First-principles data

the gas-phase oxidative addition CoCl2 + H2O → CoH(OH)Cl2 by transition-state theory with Eckart tunneling on ωB97M-V//ωB97X-D3(BJ) (remark: this method missed its lab check on rates; needs a change of spin, so may be far slower; may be far slower at low pressure; a path in another spin may be far faster) => log10 of the reaction probability per collision (100 °C, doublet path, high-pressure limit) -42.5, log10 of the reaction probability per collision (200 °C, doublet path, high-pressure limit) -34.2, log10 of the reaction probability per collision (300 °C, doublet path, high-pressure limit) -28.8, log10 of the reaction probability per collision (400 °C, doublet path, high-pressure limit) -24.9
Si substituting for Ni at the coincidence interface of Si-terminated NiSi2(111) with O-terminated α-quartz SiO2(0001), one antisite atom per 0.88 nm², 7:4 coincidence of surface cells, 19.1° rotation, SiO₂ strained by 2.4% and 2.4% by DFT-PBEsol (remark: not checked against measurements; an idealized interface, with no sites tried inside the SiO2; the partner has distorted) => energy of the solute at its most stable segregation site minus that on a substitutional site in bulk NiSi₂ -0.91 eV
acid dissociation [Au(C₂H₃N₃)(H₂O)]⁺ ⇌ [Au(C₂H₃N₃)(OH)] + H⁺ in water, ligand, in any protonation state: 1,2,4-triazole by ωB97M-V/C-PCM//B3LYP-D4 with no outer waters and a literature proton hydration energy (remark: the same calculation in ωB97M-V/SMD missed its lab check) => acid dissociation constant (pKa) at 25 °C 2.2
4H-carborundum, Ti–P defect pair (TiSi–PC), on the quasi-cubic site of C and the quasi-cubic site of Si, net spin 0 μB at charge +1 and 1 μB at charge 0 by HISS + one-dimensional multiphonon theory with HSE06 coupling (remark: from an extrapolated curve; depends on where the coupling is taken; such values missed their lab check badly, and real capture can be far faster) => electron-capture cross section of the +1 charge state at 300 K, direct multiphonon process 4.6e-16 cm²
the gas-phase reaction Ru(C2H5)Cp(CO)2 + Si(OH)(OSiH3)3 → Ru(C2H5)(OH)(CO)2 + Si(OSiH3)3(cyclo[CHCHCHCHCH]), second reactant: a molecular model of a lone silanol; surface modeled: silica by transition-state theory with Eckart tunneling on ωB97M-V//ωB97X-D3(BJ) (remark: not checked against measurements; another of the model's groups binds in the highest saddle, which may lie too low) => log₁₀ of the rate coefficient in cm³ molecule⁻¹ s⁻¹ at 100 °C in the high-pressure limit -48.1, log₁₀ of the rate coefficient in cm³ molecule⁻¹ s⁻¹ at 200 °C in the high-pressure limit -39.9, log₁₀ of the rate coefficient in cm³ molecule⁻¹ s⁻¹ at 300 °C in the high-pressure limit -34.9, log₁₀ of the rate coefficient in cm³ molecule⁻¹ s⁻¹ at 400 °C in the high-pressure limit -32.2
germanium, Si–C defect pair (SiGe–CGe), at the measured lattice, charge 0, C3v symmetry, local vibrational mode: the 3rd highest of 4, 2-fold degenerate by RPBE => harmonic wavenumber for a supercell of 64 lattice sites with single-k-point sampling 361 1/cm
amorphous ternary oxide containing indium and gallium in a mole ratio of 1 to 2, O atom (bonded to 2 In and 2 Ga at 2.00 to 2.22 Å), defect-free, melt-quenched sample 4 by r2SCAN with semicore states (remark: such values missed their lab check; a learned potential made the glass) => ¹⁷O quadrupole coupling constant (C_Q) 1.68 MHz
bare (110) surface of RuAl, ordered monolayer of the carboxylic acid C7HF5O2 (R-COOH → RCOO* + ½ H2, R = pentafluorophenyl), 3.19 molecules/nm², 2 per cell by BEEF-vdW on rev-vdW-DF2 geometries (remark: this kind of calculation missed its lab check; r2SCAN+rVV10's magnetism here may be an artefact; such changes were mostly too negative) => ΔΦ 0.39 eV
carbon (space group Fd3̄m), Re substitutional (ReC), charge +1, spin 1, about Td symmetry, nucleus: C with 3 C at 1.51 Å and 1 Re at 1.85 Å, 1.85 Å from the atom with the most spin, mean of 4 alike by r2SCAN on HSE06 geometries => atomic spin population (Voronoi partitioning) 0.029 electrons
an O vacancy with added 2 H near the interface of amorphous SiO2 on amorphous InGaZnO4, 5.6 Å into the amorphous SiO2 from interface 2 by DFT-r2SCAN (remark: one site in one model; the passivant doesn't stay bonded at the defect; binding against interstitial H probably comes from the glass's unlike sites, not an attraction; includes a wider rearrangement of the stack; an unsure charge correction; its depth differs with its charge; not checked against measurements) => E_B (bound if positive) relative to 2 separate interstitial H atoms at 4.1 Å in a-SiO₂, for E_F = E_midgap(a-InGaZnO₄) 1.82 eV
amorphous ternary oxide containing indium and zinc in a mole ratio of 2 to 1, O atom (bonded to 3 In; 2.56 Å from the defect) at an O vacancy holding one H (charge +1; as H on metal; the missing O was bonded to 4 In and 1 Zn; nearest metals Zn at 2.1 Å, In at 2.3 Å, In at 2.3 Å, In at 2.5 Å and In at 2.7 Å) by DFT-r2SCAN (remark: such values missed their lab check; a learned potential made the glass) => ¹⁷O quadrupole coupling constant (C_Q) 5.39 MHz, quadrupole asymmetry parameter η 0.25
amorphous InGaZnO_x (In/Ga/Zn molar ratio 2/3/1), Zn atom (bonded to 4 O; 3.49 Å from the defect) at an O vacancy (charge 0; the missing O was bonded to 1 In and 2 Ga; nearest metals In at 1.3 Å, Ga at 1.8 Å, Ga at 2.4 Å, In at 3.3 Å and Zn at 3.5 Å) by HSE06 on r2SCAN geometries (remark: such values missed their lab check; a learned potential made the glass) => C_Q (e²qQ/h) of ⁶⁷Zn 16.4 MHz
amorphous ternary oxide containing gallium and zinc in a mole ratio of 1 to 2, O atom (bonded to 2 Ga and 2 Zn; 3.12 Å from the defect) at an O vacancy (charge 0; the missing O was bonded to 2 Ga and 2 Zn; nearest metals Ga at 1.5 Å, Zn at 1.5 Å, Ga at 1.9 Å, Zn at 2.9 Å and Ga at 3.5 Å) by DFT-r2SCAN (remark: not checked against measurements; a learned potential made the glass; with the core hole its sign may differ) => initial-state O 1s binding energy relative to the average for oxygen in the defect-free film 0.02 eV, initial-state oxygen 1s core-electron binding energy minus that of the same atom without the defect 0.02 eV
amorphous In-Ga-Zn oxide (In:Ga:Zn = 3:2:1), Ga atom (bonded to 4 O at 1.84 to 1.94 Å), defect-free, quenched sample 3 by LAK on r2SCAN geometries (remark: such values missed their lab check; a learned potential made the glass) => nuclear quadrupole coupling constant C_Q of ⁷¹Ga 13.4 MHz
gas-phase conversion of SiF(CH₃)₃ to SiF₂(CH₃)₂ via protonolysis by HF with release of CH₄ by ωB97M-V//ωB97X-D3(BJ) => enthalpy change from reactants to products at 298 K -157.1 kJ/mol, Gibbs free energy change for the reaction at 100 °C and 1 bar -156.6 kJ/mol, Gibbs free energy change for the reaction at 200 °C and 1 bar -156.1 kJ/mol, Gibbs free energy change for the reaction at 300 °C and 1 bar -155.4 kJ/mol, Gibbs free energy change for the reaction at 400 °C and 1 bar -154.5 kJ/mol
amorphous InGaZnO4 of low density (5.24 g/cm³), O atom (neighbours Ga at 1.81 Å (which has 4 O), Zn at 1.87 Å (3 O), Zn at 1.98 Å (4 O)), defect-free, quenched sample 6, 1 eV broadening, energy scale calibrated to ZnO's measured peak by LAK with a full core hole on r2SCAN geometries (remark: not checked against measurements; a learned potential made the glass) => X-ray absorption cross-section σ at O K-edge peak 1 of 3 1.06 Mb, O K-edge absorption cross section at the 2nd of 3 peaks 1.06 Mb, oxygen K-edge X-ray absorption cross section at peak 3 of 3 0.58 Mb
Si0.5Ge0.5(100)-(2×1), with one H on each dimer atom, etch step H2O2(g) → H2O (near the surface, with no covalent bond to it) + O (on its neighbour Si and a further Si), with the surface's Si-Si parted (the first reaction of H2O2 near the Ge-Si back bond of (*Si)2(*SiH)GeH), near the site: one Si atom starts bonded to Si at 2.35, Ge at 2.38, Ge at 2.40, Ge at 2.41 Å, 1.22 nm² cell by transition-state theory on rev-vdW-DF2//r2SCAN+rVV10 (remark: r2SCAN+rVV10 missed its lab check on barriers; another bond may react more easily; one random arrangement of the alloy) => log10 of the rate per empty site in s⁻¹ for gas-phase reactant at 1 Torr crossing the barrier at 25 °C -0.9, log10 of the rate per empty site in s⁻¹ for gas-phase reactant at 1 Torr crossing the barrier at 250 °C 0.5, log10 of the rate per empty site in s⁻¹ for gas-phase reactant at 1 Torr crossing the barrier at 600 °C 1.5, base-10 logarithm of the forward rate constant in s⁻¹ at 25 °C, with the adsorbed state as the initial state 4.9, base-10 logarithm of the forward rate constant in s⁻¹ at 250 °C, with the adsorbed state as the initial state 7.9, base-10 logarithm of the forward rate constant in s⁻¹ at 600 °C, with the adsorbed state as the initial state 9.5
monoclinic zirconium oxide, Pt dopant on a Zr site (PtZr), charge +2, spin 1, about C1 symmetry, nucleus: Zr with 7 O at 2.05 to 2.28 Å, 3.72 Å from the atom with the most spin by DFT-HSE06 (remark: hardly checked against measurements for such a metal; a lower, rearranged state exists; the isotropic part is numerically unsure by about 3 MHz; the isotropic part lacks core polarization) => ⁹¹Zr hyperfine interaction tensor eigenvalue closest to zero -4.94 MHz, intermediate-magnitude principal value of the ⁹¹Zr hyperfine tensor -5.22 MHz, ⁹¹Zr hyperfine interaction tensor eigenvalue of greatest magnitude -8.51 MHz
first TS of the aqueous Ti(OH)F₂-OTi(OH)₃ + HF reaction (Ti-O bond breaking, cluster model of TiO₂), 3 further explicit waters, etchant at 1 mol/L, a path on which the metal first binds the new group; at this point: Ti-F forms and H transfer by ωB97M-V/SMD//B3LYP-D4 => WBI(Ti–O_leaving) 0.52, partial charge on the central Ti from IAO population analysis 1.44 e, IAO partial charge of the leaving oxygen atom -0.65 e, Wiberg bond index of the forming Ti–F bond 0.15
B2H6 adsorbed on Si(111), with one Cl on each top Si atom, coverage 0.87 per nm², intact by ωB97M-V//r2SCAN+rVV10 (remark: not checked against measurements) => electronic adsorption energy ΔE_ads, exothermic negative -0.21 eV
the reaction SiH3Cl* → SiH3* + Cl* on Si-terminated tetragonal WSi2(112) precovered with 9.6 CO per nm², 1.24 nm² cell by harmonic transition-state theory on r2SCAN+rVV10//rev-vdW-DF2 (remark: the same calculation in rev-vdW-DF2 missed its lab check on clean surfaces' barriers; the layer has a lower arrangement that the search missed; the surface itself rearranges; counts from the reactant's rearranged layer; the top may be too high, as its layer is in a higher form than the reactant's; the search may have missed a lower arrangement of the layer; may include a further rebuilding of the surface; the layer is metastable) => log10(s_r) at 300 °C, with s_r the reactive sticking coefficient without blocking by the layer -12.2
β-Si3N4(0001) with 6.0 OH and 6.0 NH per nm², C atom (in C12H33N4Zr; bonded to 2 H, N and C; C-N 1.49 Å, C-C 1.51 Å) of reacted Zr(NEtMe)4 (turned into C12H33N4Zr (with H from the slab, on O)), coverage 0.67 per nm² by HSE06 ΔSCF on r2SCAN+rVV10 geometries (remark: its lab check passed, but had no case like this; the surface is metastable, as it has a lower form; other products may be lower) => binding energy E_b of the carbon 1s level with respect to the vacuum level of the surface without adsorbates (calibrated to one measured line) 291.57 eV
gallium(III) arsenide, Sn–N defect pair (SnGa–NAs), charge -1, atom: Sn with 3 As at 2.70 to 2.71 Å and 1 N at 2.80 Å, part of the defect by r2SCAN ΔSCF (remark: such values missed their lab check, which had only other elements; one k-point can split like atoms by about 0.3 eV) => Sn 3d core-level binding energy shift relative to substitutional Sn on the Ga site in charge state +1 -1.53 eV, initial-state term of ΔE_B(Sn 3d) (reference: Sn on the Ga site, defect charge +1) -1.55 eV, final-state contribution to the Sn 3d core-level shift relative to Sn on the Ga site in charge state +1 0.02 eV
polar orthorhombic (Pca21) Hf0.5Zr0.5O2 with Na on 6.25% of the cation sites and compensating vacancies on 4.69% of the O sites, stress-free, one quasi-random Hf15Zr15Na2O61 cell by DFT-HSE06 (remark: not checked against measurements) => calculated electronic band gap (counting any defect levels) 5.34 eV